ωB97M-V/SMD//B3LYP-D4 with no outer waters run on aqueous-phase [Cr(OH)(H2O)5]2+, oct., spin mult. 4 finished: WBI(Cr–OH) = 0.72, smallest Wiberg bond order among the Cr–OH2 bonds = 0.25, highest Wiberg bond index (WBI) between Cr and a coordinated water molecule = 0.33
ωB97M-V/SMD//B3LYP-D4 with no outer waters run on aqueous [Cr(OH)2(H2O)4]⁺, octahedral, quartet finished: WBI(Cr–OH) = 0.64, smallest Wiberg bond order among the Cr–OH2 bonds = 0.23, highest Wiberg bond index (WBI) between Cr and a coordinated water molecule = 0.30